{"compound": "Ru5Rh", "space_group": "P-3m1", "system": "+1.2% biaxial strain in the (0001) plane", "method": "AM05", "calculated bandgap energy [eV]": 0.0}
{"compound": "PbSiP₂", "space_group": "#160", "system": "at 2 gigapascals", "method": "HSE", "calculated bandgap energy [eV]": 0.3}
{"compound": "Pb₂MnHgO₄", "space_group": "#123", "method": "vdW-DF-C09", "calculated bandgap energy [eV]": 0.3}
{"compound": "AlB₃N₄", "space_group": "#25", "method": "DFT-LDA", "calculated bandgap energy [eV]": 2.3}